Relaxed structures from a DFT study of interstitial N in Al8SbAs7 (F-43m)

They can include metastable forms and reference structures, such as a clean host or a free molecule. Learned potentials proposed many of the starting structures, and made any amorphous part.

A periodic cell (Al64As56NSb8, charge -3), relaxed in r2SCAN:
129
Lattice="-11.485 0 11.485 0 11.485 11.485 -11.485 11.485 0" pbc="T T T"
As -8.614 8.617 0.18
As -2.873 0.001 2.871
Al -4.298 4.303 4.292
Al -7.171 7.173 4.296
Al -10.059 10.061 4.298
Al -12.933 12.938 4.297
As -8.608 2.876 5.731
As -2.874 2.88 5.747
As -5.736 5.742 5.732
As -8.614 8.617 5.731
As -11.492 11.496 5.733
Al -7.168 4.304 7.166
Al -9.994 7.233 7.228
Al -4.298 7.172 7.168
Al -7.23 9.998 7.229
Al -12.925 10.058 7.166
Al -15.779 12.935 7.185
Al -10.056 12.93 7.166
Al -12.931 15.784 7.187
As -8.614 0.179 8.615
As -5.732 2.877 8.607
As -8.614 5.736 8.612
As -17.049 8.612 8.61
As -11.492 8.614 8.611
As -5.732 8.617 8.612
As -0.18 8.616 8.614
As -14.35 11.497 8.605
As -8.612 11.496 8.61
As -11.497 14.352 8.606
As -8.612 17.047 8.611
As -14.36 17.217 8.61
Al -7.23 7.234 9.992
Al -9.993 9.996 9.992
Al -15.758 10.053 10.047
Al -12.983 12.983 9.972
Al -15.727 15.726 9.972
Al -10.052 15.757 10.05
Al -10.057 4.301 10.057
Al -12.928 7.17 10.053
Al -4.3 10.062 10.058
Al -7.168 12.931 10.054
Al -18.66 12.954 10.052
Al -12.955 18.664 10.053
As -14.355 2.877 11.481
As -8.619 2.874 11.496
As -11.491 5.74 11.488
As -14.352 8.609 11.493
As -8.612 8.615 11.491
As -2.876 8.622 11.498
As -17.231 11.479 11.479
Sb -11.491 11.492 11.491
As -5.735 11.498 11.489
As -14.352 14.356 11.491
As -8.609 14.352 11.496
Sb -17.219 17.219 11.488
As -11.48 17.233 11.478
Al -12.931 4.304 12.931
Al -15.783 7.19 12.926
Al -10.055 7.17 12.926
Al -7.166 10.059 12.924
Al -21.532 12.934 12.929
Al -15.801 12.908 12.907
Al -4.298 12.938 12.931
Al -12.907 15.804 12.907
Al -7.189 15.784 12.929
Al -12.933 21.532 12.932
Al -12.982 9.972 12.981
Al -18.662 10.056 12.956
Al -9.973 12.982 12.983
Al -18.738 15.728 12.981
Al -15.728 18.737 12.982
Al -10.054 18.664 12.953
As -8.606 11.496 14.349
As -11.481 2.877 14.356
As -14.36 5.755 14.352
As -17.214 8.611 14.358
As -11.494 8.609 14.351
As -20.107 11.503 14.358
As -14.353 11.49 14.352
As -17.22 14.356 14.352
As -11.492 14.355 14.353
As -5.751 14.363 14.354
As -20.102 17.215 14.352
As -14.356 17.219 14.353
As -8.611 17.217 14.358
As -17.212 20.105 14.351
As -11.499 20.106 14.36
Al -15.726 9.975 15.725
Al -18.735 12.983 15.726
Al -9.973 15.726 15.726
Al -12.983 18.736 15.727
Al -12.93 7.187 15.777
Al -10.049 10.052 15.758
Al -12.908 12.908 15.801
Al -7.186 12.934 15.778
Al -21.528 15.785 15.781
Al -15.802 15.801 15.801
Al -18.658 18.661 15.756
Al -15.782 21.532 15.78
As -8.611 8.612 17.049
As -14.358 8.608 17.212
Sb -17.216 11.493 17.217
As -11.481 11.479 17.231
As -20.103 14.353 17.208
As -14.354 14.355 17.219
As -17.23 17.232 17.229
Sb -11.491 17.218 17.218
As -14.351 20.106 17.21
Sb -22.83 17.375 17.37
Sb -17.372 22.833 17.371
Al -12.957 10.054 18.66
Al -15.727 12.984 18.736
Al -10.052 12.953 18.66
Al -12.983 15.727 18.737
Al -18.659 15.757 18.656
Al -15.756 18.662 18.655
Al -21.19 19.007 19.009
Al -19.008 21.189 19.009
As -14.359 11.502 20.106
As -17.211 14.355 20.101
As -11.496 14.36 20.104
As -14.354 17.214 20.1
N -20.101 20.1 20.1
Al -19.009 19.008 21.189
Al -21.192 21.191 21.192
Al -12.93 12.935 21.53
Al -15.78 15.783 21.527
Sb -17.371 17.372 22.827
Sb -22.827 22.827 22.825

A periodic cell (Al64As56NSb8, charge -1), relaxed in r2SCAN with forces of up to 0.19 eV/Å left:
129
Lattice="-11.485 0 11.485 0 11.485 11.485 -11.485 11.485 0" pbc="T T T"
As -2.85 2.863 0.013
As -2.879 5.749 2.888
As -5.723 8.538 2.854
As -14.343 11.487 2.867
As -8.336 10.909 3.132
Al -4.308 4.303 4.314
Al -7.176 7.144 4.309
Al -10.111 9.869 4.343
Al -12.897 12.929 4.288
As -5.738 5.727 5.748
Sb -17.225 11.482 5.742
As -11.456 11.474 5.697
As -14.348 14.347 5.734
As -8.621 8.523 5.783
Al -12.9 10.061 7.141
Al -10.044 12.925 7.146
Al -7.172 4.302 7.178
Al -4.321 7.191 7.169
Al -7.237 10.026 7.161
Al -15.727 12.978 7.234
Al -12.986 15.744 7.232
Al -9.996 7.189 7.263
As -11.475 2.856 8.635
As -8.6 5.733 8.622
As -2.882 5.758 8.608
As -11.495 8.613 8.599
As -0.011 8.64 8.638
As -5.745 8.659 8.579
As -14.354 11.463 8.598
As -8.618 11.487 8.59
As -17.232 14.343 8.614
As -11.49 14.346 8.595
As -8.624 17.208 8.6
Al -10.053 4.335 10.036
Al -12.925 7.182 10.041
Al -7.234 7.274 9.965
Al -9.997 9.998 9.971
Al -15.808 10.056 10.048
Al -4.301 10.058 10.045
Al -7.176 12.912 10.031
Al -12.992 12.98 9.973
Al -15.743 15.741 9.986
Al -10.062 15.78 10.037
Al -18.676 12.924 10.059
Al -12.92 18.66 10.052
As -8.605 2.943 11.423
As -8.619 20.006 11.42
As -11.498 5.756 11.472
Sb -5.729 5.795 11.46
As -14.369 8.61 11.473
As -8.626 8.623 11.481
As -2.849 8.638 11.48
As -17.251 11.473 11.485
Sb -11.498 11.487 11.472
As -5.743 11.487 11.475
As -14.375 14.342 11.476
As -8.618 14.343 11.467
As -11.497 17.203 11.472
Sb -5.729 17.198 11.471
Sb -22.804 11.532 11.656
Al -18.626 9.893 12.824
Al -12.949 4.355 12.922
Al -10.062 7.175 12.913
Al -7.175 10.055 12.907
Al -15.822 12.92 12.921
Al -4.301 12.91 12.912
Al -18.7 15.761 12.947
Al -12.933 15.777 12.905
Al -10.059 18.624 12.904
Al -15.72 7.201 12.974
Al -13.001 9.999 12.972
Al -9.998 12.972 12.972
Al -7.235 15.716 12.968
Al -15.714 18.739 12.977
Al -12.939 21.482 12.987
Al -21.356 13.196 13.117
As -8.623 5.744 14.349
As -11.497 8.623 14.347
As -17.199 14.403 14.334
As -14.373 17.198 14.347
As -11.56 2.969 14.361
As -5.751 8.616 14.353
As -14.385 11.483 14.353
As -8.619 11.475 14.353
N -20.201 12.745 14.396
As -11.502 14.342 14.351
As -5.733 14.345 14.354
As -8.616 17.205 14.35
As -11.539 20.001 14.35
Al -18.898 13.144 15.587
Al -13.015 7.281 15.744
Al -15.825 10.03 15.732
Al -7.238 12.972 15.732
Al -9.998 15.714 15.732
Al -13.011 18.661 15.737
Al -15.727 21.474 15.726
Al -10.067 10.053 15.795
Al -12.941 12.909 15.792
Al -21.514 15.767 15.759
Al -15.797 15.787 15.789
Al -18.667 18.652 15.788
Sb -17.325 11.62 17.14
Sb -11.518 5.801 17.245
As -8.619 8.616 17.219
As -14.405 8.666 17.228
As -11.5 11.484 17.227
As -14.371 14.342 17.229
As -8.616 14.344 17.237
As -17.225 17.229 17.221
Sb -11.496 17.191 17.243
As -14.353 20.088 17.223
As -20.122 14.431 17.276
Al -12.932 10.058 18.672
Al -15.739 12.936 18.726
Al -10.06 12.907 18.665
Al -12.989 15.693 18.734
Al -18.661 15.805 18.666
Al -21.482 18.744 18.743
Al -15.793 18.655 18.65
Al -18.726 21.472 18.722
As -14.311 11.496 20.149
As -8.62 11.483 20.104
As -17.228 14.352 20.09
As -14.357 17.221 20.092
As -17.223 20.087 20.091
Al -18.714 18.668 21.438
Al -15.718 15.7 21.468
Al -21.473 21.486 21.514
Al -12.888 12.941 21.572

A periodic cell (Al64As56NSb8, charge +1), relaxed in r2SCAN:
129
Lattice="-11.485 0 11.485 0 11.485 11.485 -11.485 11.485 0" pbc="T T T"
As -8.751 11.406 2.803
As -5.731 2.881 2.868
As -0.017 2.877 2.87
As -8.594 5.755 2.863
Al -4.302 4.318 4.301
Al -7.143 7.177 4.285
Al -10.136 10.035 4.294
Al -12.941 12.927 4.304
As -2.885 2.875 5.743
As -5.733 5.748 5.733
Sb -11.41 5.788 5.743
As -8.57 8.674 5.674
As -11.518 11.492 5.74
As -8.587 2.867 5.757
Sb -0.088 5.793 5.78
As -14.36 8.606 5.752
As -2.909 8.661 5.756
As -8.756 14.434 5.829
Al -7.233 10.083 7.148
Al -7.152 4.311 7.174
Al -4.314 7.178 7.17
Al -9.915 7.287 7.24
Al -12.925 10.052 7.176
Al -10.135 12.937 7.197
Al -15.736 12.972 7.239
Al -13.035 15.746 7.265
As -11.42 2.859 8.644
As -14.319 5.761 8.607
As -8.577 5.751 8.611
As -17.214 8.599 8.627
As -11.456 8.634 8.595
As -0.012 8.609 8.62
As -5.739 8.671 8.558
As -20.072 11.473 8.638
As -14.358 11.477 8.623
As -2.911 11.477 8.569
As -8.572 11.553 8.557
As -17.229 14.346 8.623
As -11.528 14.377 8.642
As -8.629 17.221 8.623
As -2.925 5.747 8.662
Al -9.917 9.988 9.944
Al -12.887 7.188 10.041
Al -7.194 7.205 10.024
Al -12.978 12.96 10.005
Al -15.771 15.713 10.045
Al -10.036 4.33 10.051
Al -15.789 10.043 10.056
Al -4.314 10.06 10.051
Al -18.656 12.924 10.069
Al -7.142 12.944 10.052
Al -10.061 15.793 10.064
Al -12.93 18.655 10.059
As -8.666 2.851 11.449
Sb -0.084 11.449 11.438
Sb -11.411 11.484 11.442
As -14.351 2.881 11.477
Sb -17.214 5.759 11.472
As -11.477 5.753 11.478
As -14.318 8.623 11.468
As -8.575 8.618 11.479
As -2.923 8.57 11.481
As -17.223 11.475 11.503
As -5.729 11.5 11.482
As -14.333 14.348 11.52
As -8.594 14.366 11.472
As -11.492 17.226 11.49
As -8.629 20.095 11.493
Sb -17.295 17.091 11.627
Al -12.915 4.323 12.907
Al -10.039 7.182 12.9
Al -12.843 9.926 12.931
Al -18.668 10.041 12.913
Al -7.15 10.058 12.917
Al -15.585 12.706 12.871
Al -4.303 12.932 12.915
Al -21.567 12.963 12.908
Al -12.874 15.772 12.941
Al -10.059 18.652 12.921
Al -15.708 7.25 12.958
Al -9.946 12.971 12.972
Al -7.215 15.744 12.969
Al -15.768 18.672 13
Al -13.035 21.452 12.97
Al -18.902 15.583 13.134
As -14.352 5.754 14.347
As -17.213 8.628 14.34
As -14.151 11.397 14.349
As -11.527 20.075 14.337
As -8.669 5.784 14.375
As -11.423 8.589 14.37
As -8.586 11.475 14.361
As -2.887 11.488 14.355
N -18.379 14.363 14.38
As -11.428 14.351 14.363
As -14.331 17.195 14.366
As -17.231 20.089 14.366
As -16.658 13.939 14.772
Al -19.208 13.207 15.518
Al -13.013 7.285 15.722
Al -15.693 10.023 15.668
Al -7.215 12.98 15.735
Al -9.945 15.74 15.743
Al -15.737 21.473 15.74
Al -10.005 10.035 15.804
Al -12.798 12.897 15.816
Al -21.568 15.811 15.752
Al -18.658 18.644 15.79
Al -12.978 18.712 15.753
Al -15.581 15.837 16.006
Sb -17.165 11.87 16.84
As -17.221 17.207 17.233
As -20.074 20.076 17.24
Sb -17.231 22.961 17.237
As -11.42 11.456 17.257
As -14.145 14.364 17.321
Al -12.907 10.057 18.66
Al -10.006 12.907 18.681
Al -15.695 13.047 18.69
Al -18.667 15.805 18.673
Al -21.483 18.721 18.725
Al -15.79 18.655 18.668
Al -18.708 21.461 18.736
Al -12.84 15.784 18.792
As -17.213 14.376 20.086
Al -13.011 12.992 21.432
Al -15.708 15.755 21.466
Al -18.734 18.722 21.478
Al -21.483 21.474 21.476

A periodic cell (Al64As56NSb8, atomic moments summing to 0.5 μB), relaxed in r2SCAN:
129
Lattice="-11.485 0 11.485 0 11.485 11.485 -11.485 11.485 0" pbc="T T T"
As -2.849 2.849 0.009
As -5.728 2.851 2.875
As -2.856 5.721 2.888
As -5.688 8.496 2.872
As -8.603 10.792 2.883
As -14.34 11.486 2.877
Al -4.301 4.291 4.316
Al -7.173 7.107 4.312
Al -12.903 12.925 4.3
Al -10.186 9.809 4.447
As -2.911 8.658 5.75
As -11.473 11.477 5.731
As -14.34 14.349 5.746
As -8.611 2.852 5.759
As -5.731 5.713 5.756
As -8.613 8.496 5.797
As -14.351 8.602 5.752
Sb -17.219 11.482 5.753
Al -7.17 4.292 7.187
Al -4.317 7.184 7.17
Al -7.254 10.009 7.185
Al -12.916 10.05 7.172
Al -10.042 12.927 7.159
Al -15.726 12.981 7.245
Al -12.982 15.752 7.239
Al -10.01 7.164 7.278
As -11.477 2.848 8.638
As -8.598 5.721 8.632
As -2.876 5.764 8.617
As -17.22 8.601 8.619
As -11.496 8.602 8.607
As -5.738 8.658 8.576
As -20.093 11.488 8.633
As -14.357 11.469 8.615
As -8.622 11.486 8.596
As -17.225 14.348 8.63
As -11.489 14.35 8.597
As -5.755 14.332 8.589
As -8.632 17.21 8.596
As -0.008 8.658 8.653
Al -10.06 4.329 10.047
Al -12.923 7.169 10.048
Al -7.235 7.28 9.962
Al -10.001 9.992 9.977
Al -4.304 10.067 10.045
Al -7.179 12.906 10.039
Al -12.989 12.985 9.983
Al -15.738 15.75 9.995
Al -10.058 15.778 10.041
Al -15.799 10.049 10.053
Al -18.671 12.927 10.07
Al -12.913 18.668 10.06
As -8.586 2.959 11.446
As -8.614 19.984 11.432
As -11.489 5.757 11.483
Sb -5.713 5.821 11.458
As -14.364 8.601 11.475
As -8.618 8.629 11.481
As -2.836 8.658 11.48
As -17.239 11.476 11.497
Sb -11.498 11.484 11.474
As -5.741 11.489 11.48
As -8.618 14.34 11.47
As -14.375 14.35 11.485
As -11.497 17.199 11.474
Sb -5.722 17.174 11.464
Sb -22.795 11.552 11.662
Al -18.524 9.811 12.784
Al -12.926 4.329 12.912
Al -10.059 7.193 12.913
Al -7.172 10.059 12.911
Al -15.814 12.927 12.93
Al -4.298 12.906 12.917
Al -18.69 15.812 12.947
Al -12.928 15.777 12.914
Al -10.053 18.593 12.917
Al -15.693 7.164 12.959
Al -12.995 9.991 12.97
Al -9.995 12.965 12.973
Al -7.227 15.699 12.97
Al -15.704 18.766 12.98
Al -12.928 21.493 12.997
Al -21.317 13.218 13.144
As -14.376 11.485 14.349
As -17.187 14.447 14.328
As -14.372 17.208 14.34
As -11.53 2.96 14.388
As -8.618 5.775 14.355
As -11.491 8.63 14.354
As -5.741 8.631 14.36
As -8.616 11.475 14.357
N -20.102 12.614 14.36
As -11.5 14.335 14.352
As -8.614 17.178 14.358
As -11.538 19.982 14.358
Al -18.886 13.223 15.574
Al -13.012 7.28 15.735
Al -15.786 10.009 15.718
Al -7.234 12.965 15.738
Al -10.001 15.697 15.743
Al -15.72 21.478 15.742
Al -10.059 10.058 15.802
Al -12.933 12.905 15.793
Al -21.512 15.813 15.767
Al -15.79 15.818 15.802
Al -13.019 18.65 15.755
Al -18.659 18.677 15.796
Sb -17.407 11.55 17.049
As -8.611 8.628 17.232
As -11.49 11.489 17.231
As -14.382 14.333 17.216
As -17.228 17.246 17.23
Sb -11.505 17.174 17.248
Sb -11.521 5.819 17.259
As -20.132 14.448 17.271
Al -15.805 12.931 18.65
Al -12.926 10.067 18.668
Al -10.053 12.906 18.674
Al -13 15.678 18.74
Al -18.655 15.817 18.668
Al -15.79 18.654 18.665
Al -18.716 21.477 18.736
Al -21.481 18.765 18.751
As -14.357 11.502 20.099
As -14.356 17.214 20.098
Al -18.703 18.651 21.436
Al -12.91 12.931 21.547
Al -15.715 15.679 21.453
Al -21.461 21.494 21.528

A periodic cell (Al32As28NSb4, charge -3), relaxed in r2SCAN:
65
Lattice="0 11.485 0 -11.485 0 0 0 0 11.485" pbc="T T T"
Sb -0.002 -0.001 0
Sb -5.74 5.737 0.001
As -8.619 8.603 0.014
As -5.652 0.086 0.076
As -0.104 5.636 0.104
Al -10.101 7.123 1.398
Al -7.133 10.09 1.381
Al -9.927 1.474 1.482
Al -7.301 4.26 1.48
Al -4.264 7.295 1.483
Al -1.479 9.923 1.479
Al -3.972 1.766 1.757
Al -1.767 3.97 1.764
As -11.303 2.867 2.869
As -5.913 2.875 2.861
N -2.872 2.865 2.867
As -8.613 5.79 2.873
As -2.869 5.92 2.869
As -11.434 8.611 2.873
As -5.791 8.616 2.868
As -2.863 11.31 2.862
As -8.607 11.434 2.868
Al -1.763 1.769 3.967
Al -3.968 3.975 3.965
Al -7.291 1.485 4.253
Al -9.929 4.255 4.263
Al -7.133 7.135 4.349
Al -1.483 7.296 4.264
Al -4.254 9.932 4.253
Al -10.087 10.09 4.349
Sb -5.732 0.007 5.731
As -0.076 0.085 5.652
As -5.653 5.662 5.652
Sb -0.002 5.738 5.741
As -8.611 8.611 5.73
As -8.607 2.87 5.79
As -2.869 8.617 5.79
As -2.863 2.876 5.911
Al -10.087 1.388 7.132
Al -7.133 4.358 7.132
Al -4.35 7.136 7.132
Al -1.381 10.09 7.132
Al -9.984 7.238 7.246
Al -7.235 9.986 7.235
Al -4.254 1.485 7.29
Al -1.48 4.259 7.3
As -8.61 0.007 8.61
As -11.433 2.866 8.611
As -5.791 2.87 8.606
As -8.62 5.722 8.62
As -2.873 5.791 8.612
As -5.729 8.612 8.611
As -0.015 8.603 8.62
As -2.868 11.433 8.606
Al -1.482 1.475 9.925
Al -4.264 4.256 9.925
Al -7.245 7.238 9.984
Al -9.985 9.979 9.984
Al -7.133 1.389 10.087
Al -10.102 4.341 10.101
Al -1.397 7.123 10.101
Al -4.348 10.09 10.088
As -2.871 2.867 11.299
As -8.612 2.866 11.434
As -2.873 8.611 11.435

A periodic cell (Al64As56NSb8, charge -1), relaxed in r2SCAN with forces of up to 0.16 eV/Å left:
129
Lattice="-11.485 0 11.485 0 11.485 11.485 -11.485 11.485 0" pbc="T T T"
Sb -0.001 -0.001 -0.001
As -8.612 8.611 0.002
As -2.867 5.732 2.89
As -11.469 8.616 2.863
As -5.75 8.613 2.87
As -14.347 11.492 2.875
Al -4.346 4.309 4.286
Al -7.189 7.18 4.305
Al -10.064 10.073 4.315
Al -12.925 12.94 4.318
As -2.952 2.867 5.668
As -5.759 5.75 5.733
As -14.348 8.628 5.737
As -8.617 8.625 5.734
As -2.865 8.592 5.752
As -11.479 11.517 5.753
Sb -11.528 17.06 5.91
Al -9.886 12.883 7.093
Al -7.176 4.312 7.172
Al -4.35 7.203 7.176
Al -10.001 7.253 7.233
Al -7.205 9.969 7.238
Al -12.922 10.076 7.181
Al -15.753 12.956 7.201
Al -13.201 15.614 7.362
As -8.615 0.009 8.613
As -11.478 2.874 8.61
As -5.738 2.876 8.604
As -8.623 5.748 8.605
As -14.347 5.759 8.61
As -2.963 5.817 8.617
As -17.206 8.628 8.606
As -11.489 8.634 8.614
As -5.746 8.613 8.631
As -0.003 8.609 8.605
As -14.413 11.442 8.593
As -8.541 11.454 8.605
N -12.755 14.408 8.59
As -10.919 14.074 8.886
Al -13.142 13.144 9.83
Al -7.278 7.267 10.001
Al -10.034 10.072 9.995
Al -18.646 12.923 10.048
Al -15.761 15.767 10.014
Al -12.928 18.648 10.029
Al -10.053 4.319 10.051
Al -12.914 7.193 10.053
Al -15.797 10.05 10.051
Al -4.303 10.051 10.052
Al -7.15 12.919 10.054
Al -9.881 15.863 10.086
Sb -11.627 11.577 11.396
As -11.479 17.206 11.444
As -14.35 2.877 11.492
As -8.614 2.873 11.475
Sb -17.208 5.752 11.497
As -11.484 5.752 11.484
Sb -5.795 5.77 11.501
As -14.354 8.619 11.489
As -8.665 8.654 11.489
As -17.232 11.479 11.49
As -5.725 11.481 11.489
As -14.423 14.374 11.528
As -8.534 14.364 11.523
As -14.347 20.094 11.476
Al -12.914 4.321 12.922
Al -10.062 7.185 12.929
Al -18.665 10.052 12.915
Al -7.189 10.063 12.908
Al -15.8 12.918 12.924
Al -4.303 12.918 12.921
Al -10.032 12.974 12.903
Al -12.926 15.787 12.892
Al -10.068 18.648 12.893
Al -15.711 7.243 12.993
Al -12.949 9.993 12.982
Al -21.475 12.984 12.98
Al -18.741 15.738 12.998
Al -7.201 15.734 13.004
Al -15.741 18.727 12.972
Al -12.982 21.475 12.98
As -5.756 8.624 14.346
As -8.662 11.48 14.319
As -17.204 14.366 14.341
As -11.492 14.355 14.335
As -14.347 17.232 14.341
As -8.618 17.234 14.345
As -11.485 2.88 14.358
As -8.639 5.75 14.377
As -11.5 8.569 14.4
As -20.095 11.482 14.355
As -14.357 11.479 14.355
As -5.743 14.339 14.36
Al -15.712 9.974 15.729
Al -18.673 12.976 15.695
Al -7.275 12.97 15.705
Al -10.003 15.736 15.717
Al -12.982 18.735 15.72
Al -15.741 21.483 15.729
Al -12.943 7.146 15.823
Al -10.061 10.041 15.786
Al -12.914 12.916 15.778
Al -21.487 15.73 15.768
Al -15.783 15.806 15.783
Al -18.662 18.666 15.79
As -8.638 8.592 17.22
Sb -17.208 11.469 17.216
As -11.484 11.485 17.218
Sb -5.792 11.47 17.203
As -20.01 14.363 17.166
As -14.347 14.359 17.21
As -8.624 14.365 17.22
As -17.209 17.243 17.212
Sb -11.49 17.236 17.218
Al -18.629 15.807 18.648
Al -12.914 10.048 18.65
Al -10.053 12.919 18.651
Al -15.725 12.979 18.709
Al -12.977 15.739 18.716
Al -21.488 18.687 18.725
Al -15.785 18.674 18.65
Al -18.741 21.459 18.719
As -14.35 11.477 20.091
As -17.212 14.359 20.094
As -20.013 17.284 20.092
Al -12.978 12.981 21.473
Al -15.724 15.745 21.474
Al -18.675 18.757 21.478
Al -21.476 21.474 21.47

A periodic cell (Al32As28NSb4, charge -1), relaxed in r2SCAN with forces of up to 0.16 eV/Å left:
65
Lattice="0 11.485 0 -11.485 0 0 0 0 11.485" pbc="T T T"
Sb -5.741 5.687 0.02
As -8.578 8.61 0.004
As -5.674 0.115 0.11
Al -7.447 4.314 1.407
Al -1.398 4.32 1.382
Al -10.077 7.211 1.426
Al -7.136 10.066 1.429
Al -10.005 1.47 1.47
Al -4.102 1.545 1.547
Al -4.235 7.208 1.486
Al -1.465 9.948 1.477
N -4.553 2.792 2.761
As -2.817 5.747 2.834
As -8.673 11.406 2.848
As -0.002 2.855 2.852
As -8.694 5.811 2.877
As -5.727 8.596 2.858
As -0.009 8.594 2.88
As -2.779 11.419 2.874
As -6.35 3.207 3.198
Al -4.173 4.063 4.046
Al -10.02 4.243 4.247
Al -4.226 9.982 4.228
Al -7.438 1.415 4.314
Al -1.395 1.388 4.323
Al -7.111 7.107 4.315
Al -1.504 7.225 4.252
Al -10.054 9.989 4.316
Sb -5.738 0.023 5.684
As -2.818 2.846 5.734
As -5.602 5.675 5.673
As -8.561 8.585 5.727
As -8.702 2.87 5.81
Sb -0.006 5.748 5.752
As -2.872 8.609 5.754
As -11.449 11.447 5.758
Al -7.115 4.314 7.105
Al -10.075 1.421 7.215
Al -4.233 1.494 7.202
Al -1.508 4.251 7.232
Al -9.958 7.227 7.223
Al -4.333 7.171 7.18
Al -7.198 9.996 7.218
Al -1.428 10.035 7.174
As -8.576 0.002 8.611
As -5.725 2.863 8.591
As -0.011 2.877 8.591
As -8.564 5.73 8.579
As -2.873 5.757 8.618
As -11.459 8.607 8.603
As -5.72 8.645 8.648
As -2.872 11.474 8.597
Al -1.461 1.476 9.949
Al -4.227 4.227 9.986
Al -10.059 4.317 9.986
Al -7.203 7.215 9.996
Al -1.425 7.177 10.037
Al -9.949 9.978 9.981
Al -7.135 1.434 10.063
Al -4.31 10.11 10.104
As -8.681 2.846 11.397
As -2.781 2.869 11.412
As -11.451 5.761 11.446
As -2.875 8.604 11.466
Sb -11.477 11.451 11.452

A periodic cell (Al32As28NSb4, charge -1), relaxed in r2SCAN with forces of up to 0.26 eV/Å left:
65
Lattice="0 11.485 0 -11.485 0 0 0 0 11.485" pbc="T T T"
As -5.744 0.043 0.026
As -8.594 2.874 0.01
As -2.895 2.872 0
As -2.886 8.626 0
Al -1.437 4.307 1.409
Al -10.079 7.185 1.376
Al -7.182 10.067 1.421
Al -9.986 1.491 1.486
Al -4.337 1.493 1.49
Al -7.21 4.258 1.516
Al -4.257 7.224 1.48
Al -1.507 9.996 1.488
As -0.018 2.855 2.849
As -8.69 5.737 2.798
As -2.821 5.753 2.809
As -11.461 8.638 2.845
As -8.605 0.015 2.877
As -2.89 0.004 2.864
As -5.769 8.606 2.856
As -5.692 2.987 2.992
Al -10.028 4.247 4.237
Al -7.36 7.248 4.206
Al -1.482 7.257 4.209
Al -4.266 9.982 4.246
Al -1.412 1.388 4.302
Al -7.221 1.52 4.26
Al -10.081 10.087 4.314
Al -4.1 4.41 4.443
As -8.691 2.821 5.736
As -2.778 2.794 5.749
N -4.554 5.563 5.732
Sb -0.031 5.738 5.733
As -2.862 8.622 5.711
As -8.692 8.663 5.744
Sb -5.755 11.475 5.742
As -0.025 11.463 5.753
As -6.357 6.086 6.031
Al -4.19 6.908 6.936
Al -10.069 1.376 7.184
Al -4.255 1.5 7.215
Al -7.38 4.279 7.234
Al -10.045 7.237 7.237
Al -7.187 9.921 7.249
Al -1.476 10.049 7.173
Al -1.464 4.205 7.261
As -2.9 0.002 8.622
As -11.454 2.838 8.644
As -5.776 2.901 8.572
As -2.826 5.719 8.628
As -5.623 8.544 8.561
As -0.037 8.629 8.62
As -8.586 11.459 8.606
As -8.727 5.746 8.687
Al -7.209 7.252 9.935
Al -7.17 1.44 10.041
Al -1.515 1.484 9.997
Al -4.257 4.257 9.968
Al -9.996 9.995 9.983
Al -10.09 4.305 10.111
Al -1.454 7.173 10.059
Al -4.351 10.051 10.061
Sb -0.005 0.001 11.483
Sb -5.754 5.743 11.465
As -0.036 5.748 11.483
As -8.599 8.619 11.46

A periodic cell (Al32As28NSb4, charge +1), relaxed in r2SCAN with forces of up to 0.13 eV/Å left:
65
Lattice="0 11.485 0 -11.485 0 0 0 0 11.485" pbc="T T T"
As -2.967 2.934 0.007
Sb -5.777 5.736 -0.001
As -8.568 8.588 0.043
N -10.349 11.468 0.013
Sb -0.852 11.475 0.024
Al -9.804 1.225 1.227
Al -4.375 1.429 1.43
Al -1.413 4.277 1.408
Al -10.046 7.157 1.418
Al -7.245 4.241 1.504
Al -4.289 7.155 1.539
Al -7.137 10.006 1.476
Al -1.727 9.762 1.711
As -11.453 2.681 2.674
As -2.972 0.005 2.936
As -5.746 2.88 2.885
As -8.634 5.726 2.869
As -2.838 5.705 2.876
As -11.46 8.596 2.882
As -5.739 8.564 2.919
As -8.567 11.441 2.893
Al -10.023 4.167 4.162
Al -1.413 1.415 4.273
Al -7.239 1.491 4.251
Al -4.304 4.308 4.313
Al -7.207 7.145 4.336
Al -1.483 7.215 4.269
Al -4.287 9.944 4.325
Al -10.047 10.063 4.32
As -0.006 -0.001 5.736
As -8.633 2.871 5.719
As -2.835 2.875 5.707
Sb -11.443 5.745 5.735
As -5.735 5.741 5.739
As -8.635 8.614 5.752
As -2.838 8.608 5.778
Sb -5.772 11.481 5.752
Al -7.207 4.336 7.143
Al -10.046 1.419 7.151
Al -4.277 1.529 7.171
Al -1.479 4.274 7.207
Al -4.304 7.169 7.173
Al -7.247 9.976 7.242
Al -1.411 10.072 7.208
Al -10.021 7.318 7.313
As -8.574 0.04 8.583
As -11.453 2.89 8.591
As -5.737 2.921 8.559
As -8.631 5.761 8.609
As -2.837 5.775 8.606
As -5.746 8.596 8.602
As -2.958 11.475 8.562
As -11.449 8.803 8.798
Al -1.697 1.704 9.792
Al -7.139 1.476 10.004
Al -4.285 4.317 9.95
Al -7.243 7.234 9.991
Al -10.044 4.328 10.059
Al -1.413 7.208 10.065
Al -4.376 10.05 10.056
Al -9.808 10.249 10.258
As -8.571 2.899 11.44
As -5.775 0 11.484
As -0.005 5.744 11.479
As -2.976 8.54 11.476
